A surface Al atom (bonded to 3 N, and to C of the adsorbate; level with the adsorbate-free surface's top heavy atom; one of 2 alike) beside adsorbed Pt(MeCp)Me3 (with a ligand detached from its metal) on pristine AlN (10-10) facet (θ = 1.08 nm⁻²) was studied in r2SCAN on r2SCAN+rVV10 geometries (remark: partly dissociated, with a bond stretched by over 18%), where its atoms-in-molecules (AIM) charge on Al in the ground state equals 2.37 e, its Bader charge of Al with the core hole (hole charge included) equals 2.55 e and its CLS_max − CLS_min for Al 2p3/2 over like atoms (initial state) equals 0.30 eV. Within r2SCAN meta-GGA, the Va(Al)–Hf(Al) pair in α-aluminium oxide (space group R-3c) (charge state -2) is found to have a Bader charge of one Al atom 0.9 Å from the defect center of 2.51 e, a Bader charge of one O atom 1.1 Å from the defect center of -1.57 e, a Bader charge of one O atom 1.8 Å from the defect center of -1.67 e, a Bader charge of one O atom 2.0 Å from the defect center of -1.67 e, a Bader charge of one O atom 2.2 Å from the defect center of -1.67 e and a Bader charge of one O atom 2.4 Å from the defect center of -1.67 e. Within r2SCAN meta-GGA, Be on Al's site next to Si on Al's site in zinc-blende AlAs (space group F-43m) (charge 0) is found to have an Al Bader charge averaged over 2 atoms located 5.2 Å from the center of the defect of 1.99 e, a Bader charge of one Al atom 5.9 Å from the defect center of 1.98 e and a Bader charge of one Al atom 6.0 Å from the defect center of 1.98 e.